* the gas-phase dissociative ionization e⁻ + AlCl2(OCH2CF3) → AlCl(OCH2CF3)⁺ (rearranged) + Cl + 2 e⁻: r2SCAN-D4//ωB97X-D3(BJ) (remark: not checked against measurements) thermochemical threshold energy at 0 K 11.69 eV
* dissociation of gaseous (CH₂SiH₃)₂ into two CH₂SiH₃ fragments, parent molecule: 1,4-disilabutane: r2SCAN-D4//ωB97X-D3(BJ) (remark: not checked against measurements) bond dissociation energy at 0 K 3.16 eV
* bare C54-TiSi2(001), surface Ti atom (bonded to 7 Si, and to Cl of the adsorbate; 0.1 Å above the adsorbate-free surface's top heavy atom) beside intact adsorbed AlCl3, coverage 0.64 per nm²: RPBE ΔSCF on r2SCAN+rVV10 geometries (remark: its lab check passed, but had no case like this; the thin slab distorts; the surface is metastable, as it has a lower form; at best metastable, as a reacted form is lower; a bond of the surface opens) core-level Ti 2p3/2 binding-energy shift (relative to the substrate's own line) 0.63 eV
* amorphous In-Ga-Zn oxide (In:Ga:Zn = 4:2:3), O atom (bonded to 2 In and 2 Zn at 2.03 to 2.26 Å), defect-free, quenched sample 4: HSE06 on r2SCAN geometries (remark: such values missed their lab check; a learned potential made the glass) quadrupole coupling C_Q of ¹⁷O 2.63 MHz